Formula, Space group, Case, Functional, Remark, Result
Ir atom dissolved interstitially in amorphous Ga2O3, -, "charge +1, mean over cells' lowest sites", r2SCAN, this method missed its lab check; a learned potential made the glass, distance between Ir and the closest atom 1.98 angstrom
single interstitial Ir atom in a-SiOCN:H with 11% H, -, "charge +1, mean over cells' lowest sites", r2SCAN, this method missed its lab check; the glass is a bond-switching model, distance between Ir and the closest atom 1.64 angstrom
Si, Fd-3m, "Ir substituting for Si at the Lomer dislocation, Burgers vector 1/2⟨110⟩, line along ⟨110⟩, glide plane (001), core structure: 5/7 ring, one defect per 15.4 Å of line", r2SCAN, the crystal between the cell's cores is strongly sheared, shortest interatomic distance from Ir in the bulk crystal (charge state +1) 2.32 angstrom; Löwdin atomic charge on Ir in the bulk (q = +1) 0.17 e